{"compound": "Si5H4", "space_group": "Imma", "method": "r²SCAN+rVV10", "smallest splitting between the lowest and next conduction bands near the conduction band minimum [eV]": 0.37, "minimum splitting between the top two valence bands near the VBM [eV]": 0.26, "energy separation between the CBM and the opposite-spin conduction band edge [eV]": 0.00, "splitting between the spin-up and spin-down valence band maxima [eV]": 0.00}
{"compound": "CaPtBi", "space_group": "Pnma", "method": "r²SCAN+rVV10", "formation energy from the elements [eV/atom]": -0.86}
{"compound": "LaAg(CO3)2", "space_group": "R3", "method": "PBEsol, fully quasi-harmonic", "average linear CTE at 300 K from full quasi-harmonic PBEsol calculations [ppm/°C]": 25.5}
{"compound": "MgB2C2", "space_group": "Pnnm", "method": "hybrid DFT (HSE06)", "theoretical E_gap [eV]": 2.25}
{"compound": "Cs4Au7Sn2", "space_group": "R-3m", "method": "isotropic Eliashberg theory in r²SCAN", "superconducting transition temperature from isotropic Eliashberg theory [K]": 0.3}
{"compound": "Mn2SbI", "space_group": "R-3m", "method": "r²SCAN+rVV10", "formation energy from the elements [eV/atom]": -0.23}
{"compound": "HfAuAl", "space_group": "P63/mmc", "method": "r²SCAN+rVV10", "density [g/cm³]": 12.55, "cohesive energy Ec [eV/atom]": 5.32, "N(EF) [per eV per atom]": 0.59}
{"compound": "YRh6Si3P", "space_group": "P-6m2", "method": "DFT (r2SCAN)", "formation energy from the elements [eV/atom]": -1.02}